Within r2SCAN+rVV10, ScGeSb3Te7 in P3m1 is found to have a lattice parameter a of 4.234 angstrom and a lattice constant c of 24.10 angstrom.

Within DFT-r2SCAN, Cu_{Fe} (next to 4 Fe and 8 Ni) in Fe3Ni5 in Cmmm, #65 (1 in 12) is found to have a lattice parameter a of 7.021 angstrom, a b-axis length of 7.103 angstrom, a lattice constant c of 3.534 angstrom, a mean distance between the dopant and its 12 nearest neighbours of 2.503 angstrom and a change in average atomic volume of -0.043 %.

Mn_{Cu} in Ag5Cu in P-3m1, #164 (1 in 4) was studied in DFT-r2SCAN, where its lattice parameter a equals 2.875 angstrom, its lattice constant c equals 13.89 angstrom, its mean distance between the dopant and its 12 nearest neighbours equals 2.812 angstrom and its change in average atomic volume equals 1.095 %.

When CaAu2Si2 (I4/mmm) is measured, a = 4.32, c = 10.02 Å (ThCr2Si2 type, single crystal, X-ray diffraction). Within DFT-r2SCAN, CaAu2Si2 in I4/mmm is found to have a lattice parameter a of 4.332 angstrom and a lattice constant c of 10.05 angstrom.